DFT results

compound, space group, case, method, largest atomic spin magnetic moment [μB]
KLiMnO2, C2/m, spins alternating (010) planes, TASK, 4.468
CsRb2MnO4, I-42m, at 1.5 gigapascals, HSE06, 1.649